When the gas-phase dissociation PCl2(OtBu)⁻ → PCl(OtBu)⁻ + Cl is calculated with ωB97M-V//ωB97X-D3(BJ) (remark: not checked against measurements), the dissociation energy at 0 K is 3.33 eV.
We ran ωB97M-V//ωB97X-D3(BJ) on the gas-phase dissociation H2S2⁻ → SH⁻ + SH (parent molecule: disulfane) (remark: not checked against measurements) and found that its dissociation energy at 0 K is 1.10 eV.
When the gas-phase dissociation MoO2Cl2(NHMe2)⁺ (in loosely held pieces) → MoOCl2(NHMe2) + O⁺ is calculated with ωB97M-V//ωB97X-D3(BJ) (remark: not checked against measurements; a ground state's spin is unsure), the dissociation energy at 0 K is 10.48 eV.
When the unimolecular dissociation pathway Rh(SiH3)(CO)⁻ → SiH3⁻ + Rh(CO) in vacuum is calculated with ωB97M-V//ωB97X-D3(BJ) (remark: not checked against measurements; unsure, as CCSD(T) disagrees), the dissociation energy at 0 K is 2.71 eV.
We ran ωB97M-V//ωB97X-D3(BJ) on the gas-phase dissociation Pt(MeCp)Me⁺ → Pt(MeCp)⁺ + CH3 (remark: not checked against measurements) and found that its dissociation energy at 0 K is 2.76 eV.
When the gas-phase dissociation TMDSO⁺ → (CH3)2SiHOSiH(CH2)CH3 + H⁺ (parent molecule: 1,1,3,3-tetramethyldisiloxane) is calculated with ωB97M-V//ωB97X-D3(BJ) (remark: not checked against measurements), the dissociation energy at 0 K is 8.38 eV.
When the gas-phase dissociation GeCl2(NEt2)⁺ → GeCl(NEt2) + Cl⁺ is calculated with ωB97M-V//ωB97X-D3(BJ) (remark: not checked against measurements; the ion is at best metastable), the dissociation energy at 0 K is 7.72 eV.
We ran ωB97M-V//ωB97X-D3(BJ) on the gas-phase dissociation CoCp(N2)⁺ → CoCp⁺ + N2 (remark: not checked against measurements) and found that its dissociation energy at 0 K is 0.84 eV.
When gas-phase elimination of an atomic hydrogen anion from NSi2H6⁻ to leave SiH3NSiH2 (parent molecule: disilylaminyl radical) is calculated with ωB97M-V//ωB97X-D3(BJ) (remark: not checked against measurements), the dissociation energy at 0 K is 3.93 eV.
We ran ωB97M-V//ωB97X-D3(BJ) on the gas-phase dissociation SnMe2(iPr)⁺ → SnMe(iPr) + CH3⁺ (remark: not checked against measurements) and found that its dissociation energy at 0 K is 5.27 eV.
When the reaction SiFClI2⁺(g) → SiFClI⁺(g) + I(g) is calculated with ωB97M-V//ωB97X-D3(BJ) (remark: not checked against measurements), the dissociation energy at 0 K is 1.20 eV.
When the gas-phase dissociation Rh(iPr-amd)⁺ → Rh⁺ + iPr-amd (iPr-amd: N,N'-diisopropylacetamidinato) is calculated with ωB97M-V//ωB97X-D3(BJ) (remark: not checked against measurements; an atom's spin-orbit lowering may be too small), the dissociation energy at 0 K is 4.13 eV.
When the gas-phase dissociation PO(OMe)⁺ → PO + OCH3⁺ (rearranged) is calculated with ωB97M-V//ωB97X-D3(BJ) (remark: not checked against measurements), the dissociation energy at 0 K is 0.98 eV.
We ran ωB97M-V//ωB97X-D3(BJ) on the HfCl4⁺ + CO dissociation channel of isolated HfCl4(CO)⁺ (remark: not checked against measurements) and found that its dissociation energy at 0 K is 1.02 eV.
When the gas-phase reaction Ti(SiH3)Cl3⁻ → Ti(SiH3)Cl2⁻ + Cl is calculated with ωB97M-V//ωB97X-D3(BJ) (remark: not checked against measurements; unsure, as CCSD(T) disagrees), the dissociation energy at 0 K is 4.62 eV.
When the gas-phase dissociation HfCl2(NEtMe)⁺ (rearranged) → HfCl2 + NEtMe⁺ (rearranged) is calculated with ωB97M-V//ωB97X-D3(BJ) (remark: not checked against measurements), the dissociation energy at 0 K is 2.70 eV.
We ran ωB97M-V//ωB97X-D3(BJ) on the separation of Lu(OH)⁺ into Lu⁺ and OH fragments in vacuum (remark: not checked against measurements) and found that its dissociation energy at 0 K is 4.50 eV.
When the gas-phase dissociation AuCl(PF3)⁻ → AuCl + PF3⁻ is calculated with ωB97M-V//ωB97X-D3(BJ) (remark: not checked against measurements), the dissociation energy at 0 K is 3.52 eV.
When the gas-phase reaction InH3(C2H4)⁻ → InH2(C2H4)⁻ + H is calculated with ωB97M-V//ωB97X-D3(BJ) (remark: not checked against measurements), the dissociation energy at 0 K is 2.42 eV.
We ran ωB97M-V//ωB97X-D3(BJ) on the gas-phase dissociation EtSH⁺ → CH3CH2S⁺ (rearranged) + H (parent molecule: ethanethiol) (remark: not checked against measurements) and found that its dissociation energy at 0 K is 1.63 eV.
When the reaction PtBr(CO)⁺(g) → Pt(CO)(g) + Br⁺(g) is calculated with ωB97M-V//ωB97X-D3(BJ) (remark: not checked against measurements), the dissociation energy at 0 K is 4.77 eV.
When the reaction TiCl2(OH)⁺(g) → TiCl(OH)(g) + Cl⁺(g) is calculated with ωB97M-V//ωB97X-D3(BJ) (remark: not checked against measurements), the dissociation energy at 0 K is 8.95 eV.
When the gas-phase dissociation Ni(EtCp)H⁻ → NiH⁻ + EtCp is calculated with ωB97M-V//ωB97X-D3(BJ) (remark: not checked against measurements; the double hybrid and the other functionals disagree; a ground state's spin is unsure), the dissociation energy at 0 K is 3.57 eV.
We ran ωB97M-V//ωB97X-D3(BJ) on the reaction CrO(OH)⁺(g) → Cr(OH)⁺(g) + O(g) (remark: not checked against measurements; unsure, as CCSD(T) disagrees) and found that its dissociation energy at 0 K is 3.83 eV.